Calculated properties

Si–O bond cleavage in SiH(GeH3)2-OH (a cluster model of SiGe) by F⁻ in aqueous solution, 3 additional explicit water molecules, 1 M etchant, associative mechanism / ωB97M-V/SMD//B3LYP-D4 (remark: this method missed its lab check; rough, as its top isn't a saddle) / gas-phase electronic part of the Gibbs energy barrier at 25 °C: -43.5 kJ/mol / continuum solvation part of the Gibbs energy barrier at 25 °C: 66.5 kJ/mol / zero-point part of the Gibbs energy barrier at 25 °C: 8.0 kJ/mol / thermal enthalpy part of the Gibbs energy barrier at 25 °C: -2.4 kJ/mol / entropic (-TΔS) part of the Gibbs energy barrier at 25 °C: 60.1 kJ/mol
Si-N bond-breaking reaction in wet etching of silicon nitride by aqueous H3PO4 plus H3O⁺ (cluster model SiF3-N(SiH3)2), reactants plus 3 explicit H2O, preformed etchant complex conc. 1 M, associative mechanism / ωB97M-V/SMD//B3LYP-D4 (remark: this method missed its lab check; ωB97M-V's Si-N barriers are far below those from measured etch rates) / gas-phase electronic part of the Gibbs energy barrier at 25 °C: -0.6 kJ/mol / continuum solvation part of the Gibbs energy barrier at 25 °C: -24.0 kJ/mol / zero-point part of the Gibbs energy barrier at 25 °C: 5.3 kJ/mol / thermal enthalpy part of the Gibbs energy barrier at 25 °C: -2.4 kJ/mol
the aqueous oxidation of the Ge-Si bond of Ge(OH)2-Si on an edge of a ten-atom cage cut from silicon and capped with H, as on a (100) face, with Si elsewhere (a cluster model of SiGe) by peracetic acid, 3 further explicit waters, etchant at 1 mol/L, multistep oxidation / ωB97M-V/SMD//B3LYP-D4 (remark: this method missed its lab check; ωB97M-V's barriers for Ge and SiGe are far above those from measured etch rates) / gas-phase electronic part of the Gibbs energy barrier at 25 °C: 41.8 kJ/mol / continuum solvation part of the Gibbs energy barrier at 25 °C: -5.8 kJ/mol / zero-point part of the Gibbs energy barrier at 25 °C: 0.0 kJ/mol / thermal enthalpy part of the Gibbs energy barrier at 25 °C: 0.4 kJ/mol / entropic (-TΔS) part of the Gibbs energy barrier at 25 °C: 55.6 kJ/mol
rupture of the Si–H bond on acid (H3O⁺) hydrolysis of SiH3-H in water, 1 M etchant, +3 explicit H2O, direct reaction, no adduct formed / ωB97M-V/SMD//B3LYP-D4 (remark: this method missed its lab check; probably too high, as the hydronium must stay beside the bond) / gas-phase electronic part of the Gibbs energy barrier at 25 °C: 67.7 kJ/mol / continuum solvation part of the Gibbs energy barrier at 25 °C: 8.2 kJ/mol / zero-point part of the Gibbs energy barrier at 25 °C: 8.2 kJ/mol / thermal enthalpy part of the Gibbs energy barrier at 25 °C: -5.7 kJ/mol / entropic (-TΔS) part of the Gibbs energy barrier at 25 °C: 52.4 kJ/mol
H3O⁺-assisted hydrolysis of Si(OH)3–OSiH3 (a cluster mimicking SiO2) at the Si–O bond in water, 6 additional explicit water molecules, 1 M etchant, associative mechanism / ωB97M-V/SMD//B3LYP-D4 (remark: this method missed its lab check; probably too high, as the hydronium must stay beside the bond) / gas-phase electronic part of the Gibbs energy barrier at 25 °C: -44.3 kJ/mol / continuum solvation part of the Gibbs energy barrier at 25 °C: 58.8 kJ/mol / zero-point part of the Gibbs energy barrier at 25 °C: 2.3 kJ/mol / thermal enthalpy part of the Gibbs energy barrier at 25 °C: -1.7 kJ/mol / entropic (-TΔS) part of the Gibbs energy barrier at 25 °C: 57.8 kJ/mol
Ta–O bond cleavage in TaO(OH)2-OTaO(OH)2 (a cluster model of Ta2O5) by HF2⁻ in aqueous solution, explicit solvation by 6 further H2O, 1 mol dm⁻³ etchant, mechanism in which the metal first coordinates the new ligand / ωB97M-V/SMD//B3LYP-D4 (remark: this method missed its lab check; rough, as its top isn't a saddle; the metal has fewer neighbors than in many solids, so may react far more easily than its film; the metal may hold too few waters; ωB97M-V's barriers on metals are below measured ones; forms with a further bridge, which can be much lower, were left out) / gas-phase electronic part of the Gibbs energy barrier at 25 °C: 89.3 kJ/mol / continuum solvation part of the Gibbs energy barrier at 25 °C: -23.4 kJ/mol / zero-point part of the Gibbs energy barrier at 25 °C: 0.5 kJ/mol / thermal enthalpy part of the Gibbs energy barrier at 25 °C: -2.4 kJ/mol / entropic (-TΔS) part of the Gibbs energy barrier at 25 °C: 3.7 kJ/mol
Si-Ge bond oxidation in an aqueous medium with Br2 as the oxidizing agent (SiGe represented by a SiH2(GeH3)-GeH3 cluster), one-step oxidation, [etchant] = 1 M, 3 extra explicit H2O / ωB97M-V/SMD//B3LYP-D4 (remark: this method missed its lab check; ωB97M-V's barriers for Ge and SiGe are far above those from measured etch rates) / gas-phase electronic part of the Gibbs energy barrier at 25 °C: 64.9 kJ/mol / continuum solvation part of the Gibbs energy barrier at 25 °C: -11.4 kJ/mol / zero-point part of the Gibbs energy barrier at 25 °C: 2.4 kJ/mol / thermal enthalpy part of the Gibbs energy barrier at 25 °C: 3.7 kJ/mol / entropic (-TΔS) part of the Gibbs energy barrier at 25 °C: 46.0 kJ/mol
the aqueous cleavage of the Si-Si bond of SiF3-SiH3 (a cluster model of silicon) by F⁻ with NH4⁺, 3 further explicit waters, etchant at 1 mol/L, its parts already together, associative path / ωB97M-V/SMD//B3LYP-D4 (remark: this method missed its lab check) / gas-phase electronic part of the Gibbs energy barrier at 25 °C: 158.6 kJ/mol / continuum solvation part of the Gibbs energy barrier at 25 °C: -80.2 kJ/mol / zero-point part of the Gibbs energy barrier at 25 °C: -3.8 kJ/mol / thermal enthalpy part of the Gibbs energy barrier at 25 °C: -4.8 kJ/mol / entropic (-TΔS) part of the Gibbs energy barrier at 25 °C: 12.0 kJ/mol